First-principles data

r²SCAN-D4//ωB97X-D3(BJ) gives the gas-phase dissociative ionization e⁻ + Si(OMe)3(Me-amd) → Si(OMe)2(Me-amd) + OCH3⁺ (rearranged) + 2 e⁻ (Me-amd: N,N'-dimethylacetamidinato) (remark: not checked against measurements) a thermochemical threshold energy at 0 K of 11.87 eV.
r²SCAN-D4//ωB97X-D3(BJ) gives the gas-phase dissociative ionization e⁻ + HfCl(NMe2) → HfCl + NMe2⁺ (rearranged) + 2 e⁻ (remark: not checked against measurements; the spin-orbit correction may lower a closed shell slightly too much) a thermochemical threshold energy at 0 K of 10.06 eV.
PBE0-D3(BJ)//ωB97X-D3(BJ) gives the gas-phase ion-pair formation e⁻ + La(OH)(OiPr)2 → La(OH)(OiPr)⁺ + OiPr⁻ + e⁻ (remark: not checked against measurements) a thermochemical threshold energy at 0 K of 7.69 eV.
r²SCAN-D4//ωB97X-D3(BJ) predicts that the gas-phase dissociative electron attachment e⁻ + MnCp(CO)(PF3) → MnCp(CO) + PF3⁻ (remark: not checked against measurements; a ground state's spin is unsure) has a thermochemical threshold energy at 0 K of 1.55 eV.